Calculated properties

[HSE06] ScGe2NbO6 (Amm2), -1% biaxial strain in the (001) plane: calculated min. direct gap = 4.094 eV
[MACE-MPA-0 (machine-learned potential)] ZrMoN2 (R-3m): lowest zone-centre optic mode frequency (negative when imaginary) = -128.3 cm⁻¹